pristine InP(110) after adsorption of 6.1 HBr/nm², 1.47 nm^2 surface supercell / r²SCAN+rVV10 (remark: a rebuilt layer, which a real surface needn't reach; from a provisional projection) / mean H-P ICOHP (added H bonded to 1 P) -6.55 eV / mean H-P bond order ICOBI (added H bonded to 1 P) 0.94